Calculations on thorium selenide (ThSe<sub>2</sub>) in No. 62 with r2SCAN+rVV10 yield a vibrational Helmholtz free energy at 50 K of 22 meV per atom, a vibrational Helmholtz free energy at 100 K of 16 meV per atom, a vibrational Helmholtz free energy at 200 K of -9 meV per atom, a vibrational Helmholtz free energy at 298 K of -45 meV per atom, a vibrational Helmholtz free energy at 600 K of -202 meV per atom and a vibrational Helmholtz free energy at 1000 K of -469 meV per atom.

Calculations on potassium aluminum bromide (KAl<sub>2</sub>Br<sub>7</sub>) in No. 14 with r2SCAN+rVV10 yield a vibrational Helmholtz free energy at 50 K of 25 meV per atom, a vibrational Helmholtz free energy at 100 K of 16 meV per atom, a vibrational Helmholtz free energy at 200 K of -14 meV per atom, a vibrational Helmholtz free energy at 298 K of -55 meV per atom, a vibrational Helmholtz free energy at 600 K of -223 meV per atom and a vibrational Helmholtz free energy at 1000 K of -505 meV per atom.

Calculations on gittinsite (ZrCaSi<sub>2</sub>O<sub>7</sub>) with DFT-r2SCAN yield a vibrational Helmholtz free energy at 50 K of 86 meV per atom, a vibrational Helmholtz free energy at 100 K of 85 meV per atom, a vibrational Helmholtz free energy at 200 K of 77 meV per atom, a vibrational Helmholtz free energy at 298 K of 64 meV per atom, a vibrational Helmholtz free energy at 600 K of -9 meV per atom and a vibrational Helmholtz free energy at 1000 K of -159 meV per atom.

With DFT-r2SCAN, we obtain for rubidium gold silicide (Rb<sub>3</sub>AuSi<sub>4</sub>) in No. 59 a vibrational Helmholtz free energy at 50 K of 28 meV per atom, a vibrational Helmholtz free energy at 100 K of 21 meV per atom, a vibrational Helmholtz free energy at 200 K of -6 meV per atom, a vibrational Helmholtz free energy at 298 K of -43 meV per atom, a vibrational Helmholtz free energy at 600 K of -200 meV per atom and a vibrational Helmholtz free energy at 1000 K of -467 meV per atom.

With r2SCAN+rVV10, we obtain for gallium telluride (Ga<sub>2</sub>Te<sub>5</sub>) in No. 12 a vibrational Helmholtz free energy at 50 K of 20 meV per atom, a vibrational Helmholtz free energy at 100 K of 12 meV per atom, a vibrational Helmholtz free energy at 200 K of -17 meV per atom, a vibrational Helmholtz free energy at 298 K of -57 meV per atom, a vibrational Helmholtz free energy at 600 K of -226 meV per atom and a vibrational Helmholtz free energy at 1000 K of -509 meV per atom.

With DFT-r2SCAN, we obtain for palladium fluoride (PdF<sub>4</sub>) in No. 43 a vibrational Helmholtz free energy at 50 K of 60 meV per atom, a vibrational Helmholtz free energy at 100 K of 57 meV per atom, a vibrational Helmholtz free energy at 200 K of 46 meV per atom, a vibrational Helmholtz free energy at 298 K of 27 meV per atom, a vibrational Helmholtz free energy at 600 K of -70 meV per atom and a vibrational Helmholtz free energy at 1000 K of -254 meV per atom.

With r2SCAN+rVV10, we obtain for PbC4NH5S2 in P-1 a vibrational Helmholtz free energy at 50 K of 185 meV per atom, a vibrational Helmholtz free energy at 100 K of 183 meV per atom, a vibrational Helmholtz free energy at 200 K of 175 meV per atom, a vibrational Helmholtz free energy at 298 K of 163 meV per atom, a vibrational Helmholtz free energy at 600 K of 101 meV per atom and a vibrational Helmholtz free energy at 1000 K of -21 meV per atom.

With r2SCAN+U, we obtain for MgCoCr4O8 in F-43m a vibrational Helmholtz free energy at 50 K of 77 meV per atom, a vibrational Helmholtz free energy at 100 K of 76 meV per atom, a vibrational Helmholtz free energy at 200 K of 71 meV per atom, a vibrational Helmholtz free energy at 298 K of 60 meV per atom, a vibrational Helmholtz free energy at 600 K of -9 meV per atom and a vibrational Helmholtz free energy at 1000 K of -155 meV per atom.